DFT results

compound & space group & functional & computed minimum direct band gap [eV] \\
\hline
ZrNbO$_4$F & P222$_1$ & HSE06 hybrid DFT & 4.74 \\